First-principles data

Compound & Case & Theory & Remark & Result \\
\hline
reaction Ir(MeCp)(cod)* → Ir(MeCp)* + cod* on Ir(111) precovered with 5.6 CO per nm² & 1.61 nm² cell, cod: 1,5-cyclooctadiene & rev-vdW-DF2 & this method missed its lab check on clean surfaces' barriers; a lower path, on which other bonds change too, may exist; DFT didn't follow the whole path & activation energy from the adsorbed reactant 1.98 eV; transition-state energy relative to the gas-phase reactant 0.87 eV \\
the reaction SiCl3OH* → SiCl2OH* + Cl* on Si-terminated Mo5Si3(110) & - & rev-vdW-DF2 & this method missed its lab check & activation energy from the adsorbed reactant 0.60 eV; transition-state energy relative to the gas-phase reactant 0.11 eV \\
the reaction CH3* → CH2* + H* on Rh(100) & - & rev-vdW-DF2 & this method missed its lab check & activation energy from the adsorbed reactant 0.34 eV \\
the reaction CHC(O)CHCC* → CHCCHCC* + O* on Al/Ru-terminated RuAl(110) & - & rev-vdW-DF2 & this method missed its lab check & activation energy from the adsorbed reactant 0.69 eV \\
the reaction SiH4* → SiH3* + H* on Si-terminated tetragonal MoSi2(112) precovered with 8.1 Cl per nm² & 1.24 nm² cell & optB88-vdW//rev-vdW-DF2 & the same calculation in rev-vdW-DF2 missed its lab check on clean surfaces' barriers; the surface itself rearranges; the layer has a lower arrangement that the search missed; the layer rearranges into a higher form than its reference, and a lower one may exist; may include a further rebuilding of the surface; a lower path, on which other bonds change too, may exist & activation energy from the adsorbed reactant 1.42 eV \\
scission of surface-bound CH3NH2 into surface-bound CH3 and NH2 on the Si/Ti termination of Ti5Si3(0001) & - & optB88-vdW//rev-vdW-DF2 & the same calculation in rev-vdW-DF2 missed its lab check; the program warned about an electronic state & activation energy from the adsorbed reactant 1.24 eV; transition-state energy relative to the gas-phase reactant -0.20 eV \\
the reaction Mo(CH2CHCH2)Cp(CO)2* → Mo(CH2CHCH2)Cp(CO)* + CO* on Mo(110) precovered with 4.6 NH per nm² & 1.75 nm² cell & optB88-vdW//rev-vdW-DF2 & the same calculation in rev-vdW-DF2 missed its lab check on clean surfaces' barriers; the barrier may be too high, as the path starts above the reactants' lowest state & activation energy from the adsorbed reactant 0.65 eV; transition-state energy relative to the gas-phase reactant -3.82 eV; TS energy shift, covered minus clean surface, gas-referenced 0.69 eV \\
the reaction SiH2Cl2* → SiH2Cl* + Cl* on Ni/Si-terminated NiSi(111) precovered with 2.6 PF3 per nm² & 1.16 nm² cell & rev-vdW-DF2 & this method missed its lab check on clean surfaces' barriers; the saddle is mainly another motion than the bond's breaking & activation energy from the adsorbed reactant 0.59 eV; activation energy of the reverse reaction from the separately adsorbed products 2.04 eV; transition-state energy relative to the gas-phase reactant 0.24 eV \\
dissociation step Mo(NH)(PF3)2(ad) → Mo(NH)(PF3)(ad) + PF3(ad) on β-Mo2N(001) with mixed Mo/N termination & - & optB88-vdW//rev-vdW-DF2 & the same calculation in rev-vdW-DF2 missed its lab check; only an estimate, as no saddle converged & activation energy from the adsorbed reactant 0.48 eV \\
reaction Co(iPr-dad)2* → Co(iPr-dad)* + iPr-dad* on Si-terminated CoSi2(111) precovered with 6.1 H per nm² & 1.49 nm² cell, iPr-dad: 1,4-diisopropyl-1,4-diazabutadiene & RPBE//rev-vdW-DF2 & a structure isn't fully relaxed; the reactant is unbound in this method, so this means little & activation energy from the adsorbed reactant 1.94 eV \\
reaction AlCpCl* → Al(Cp)* + Cl* on Al-terminated Ni2Al3(10-11) & - & RPBE//rev-vdW-DF2 & the saddle has no imaginary mode on a rigid slab; the saddle is mainly another motion than the bond's breaking; the top lies below the separated reactants or products & activation energy from the adsorbed reactant -0.18 eV \\
reaction Ru(acac)2(CO)2* → Ru(acac)2(CO)* + CO* on Ru(0001) predosed with 23.9 B per nm² & 1.59 nm² cell, acac: acetylacetonate & optB88-vdW//rev-vdW-DF2 & the same calculation in rev-vdW-DF2 missed its lab check on clean surfaces' barriers; the surface itself rearranges; the barrier may be too high, as the path starts above the reactants' lowest state; the saddle has no imaginary mode on a rigid slab; the search may have missed a lower arrangement of the layer & activation energy from the adsorbed reactant 1.12 eV \\